First-principles data

DFT (r2SCAN) predicts that In2Si [Cmcm] has a formation energy per atom of 0.16 eV atom⁻¹. r²SCAN+rVV10 predicts that CrMoO5 [P-1] has an average volume per atom of 13.2 Å3/atom. hybrid DFT (HSE06) predicts that trirutile Li$_2$TiF$_6$ has a calculated E$_g$ of 6.79 eV. a learned potential, quasi-harmonic to first order, on a structure that the potential relaxed and DFT didn't gives Tc$_2$ZnSi$_3$ [Amm2, no. 38] a mean linear thermal expansivity at room temperature calculated with a machine-learned force field (MLFF) of 7.3 10⁻⁶/K, an average linear CTE (300–1000 K, MLIP) of 8.1 10⁻⁶/K, a thermodynamic Grüneisen parameter at room temperature computed with a machine-learned interatomic potential of 1.71, a (∂P/∂T)_V at room temperature from a machine-learned interatomic potential of 4.72 MPa/K, an a-axis CTE at room temperature (MLIP) of 6.4 10⁻⁶/K and an α$_b$ (300 K, MLIP) of 6.7 10⁻⁶/K. DFT (r2SCAN) predicts that Hf3MoN6 [R3] has an average volume per atom of 12.2 Å3/atom. PET-MAD, harmonic, on a structure that the potential relaxed and DFT didn't predicts that RuPd$_3$P$_5$ [Pc, no. 7] has a lowest zone-center optical phonon frequency (MLIP, imaginary shown as negative) of 19 1/cm, a highest Γ-point phonon frequency without LO-TO splitting (machine-learning potential) of 476 1/cm, a lowest cell-doubling zone-boundary phonon frequency (MLIP, imaginary modes shown as negative) of 10 1/cm, a MLIP minimum phonon frequency ω$_{min}$ (negative if imaginary, otherwise 0) of 0 1/cm, a phonon ω$_{max}$ (MLIP) of 476 1/cm and an average phonon frequency from a machine-learning interatomic potential of 239 1/cm. DFT (r2SCAN) gives InWO$_3$ [P$\bar{1}$, no. 2] (nonmagnetic calculation) an average volume per atom of 16.2 Å3/atom. r²SCAN+U+rVV10 gives Co2ClF3 [P2/m] a theoretical density of 4.23 g/cm3 and an energy above the convex hull of competing phases of 38 meV per atom. DFT (r2SCAN) gives NbAuSn$_2$ [Pmma, no. 51] a formation energy per atom of 0.08 eV atom⁻¹. DFT (r2SCAN) predicts that CaLa$_2$IrO$_6$ [P2$_1$/m, no. 11] has a theoretical density of 6.73 g/cm3, an energy above the convex hull of competing phases of 63 meV per atom, a cohesive energy E$_c$ of 6.16 eV atom⁻¹ and a density of states at the Fermi level of 0.11 per eV per atom. DFT (r2SCAN) predicts that SrCa4Si2 [I4/mmm] has a theoretical density of 2.09 g/cm3, an energy above the convex hull of competing phases of 22 meV per atom, a cohesive energy E$_c$ of 3.23 eV atom⁻¹ and a density of states at the Fermi level of 0.19 per eV per atom. r²SCAN+U predicts that TiNb$_2$O$_4$ [P$\bar{1}$, no. 2] has an average volume per atom of 12.3 Å3/atom. DFT (r2SCAN) predicts that Tl$_4$O$_2$(CO$_2$) [P$\bar{3}$m1, no. 164] has an average volume per atom of 24.1 Å3/atom. DFT (r2SCAN) gives LaYRhAl$_4$Si$_2$ [P4/nmm, no. 129] a K$_0$ of 93 GPa. DFT (r2SCAN) gives Sc$_3$GaO$_4$ [P$\bar{1}$, no. 2] a calculated E$_g$ of 0.00 eV. DFT (r2SCAN) gives In$_2$W$_2$N$_3$ [P6$_3$/mmc, no. 194] (nonmagnetic calculation) an average volume per atom of 13.8 Å3/atom. DFT-PBEsol gives KNbMoO$_6$ [P4bm, no. 100] a net magnetic moment μ of 0.00 μB per atom. r²SCAN+rVV10 predicts that InSnBSe$_5$ [P3, no. 143] has an average volume per atom of 24.5 Å3/atom. r²SCAN+U gives Mn$_2$SiO$_6$ [Pnnm, no. 58] a highest magnetic moment on any atom of 2.50 μ_B, a μ_0M_s of 0.00 T and an energy of the lowest non-ferromagnetic order relative to the ferromagnetic state of -17.8 meV per magnetic atom. r²SCAN+rVV10 gives LaNbSe$_4$ [P$\bar{1}$, no. 2] a formation energy per atom of -1.45 eV atom⁻¹. DFT (r2SCAN) gives MgVN$_2$ [P2/c, no. 13] a shear modulus of 151 GPa and a Young's modulus of 360 GPa. r²SCAN+rVV10 predicts that Zn$_3$NiS$_5$ [Cmc2$_1$, no. 36] has a highest magnetic moment on any atom of 1.41 μ_B, a μ_0M_s of 0.00 T and an energy of the lowest non-ferromagnetic order relative to the ferromagnetic state of -44 meV per magnetic atom. DFT-PBEsol predicts that the TaV$_2$Mo$_2$C$_3$(110) surface [I4/mmm, no. 139] has an E$_{surf}$ of 2.18 J m-2. DFT (LDA) gives Mn3B4 [Immm] an E$_{FM}$ − E$_{min}$ (minimum over collinear and non-collinear orders) of 8 meV per magnetic atom.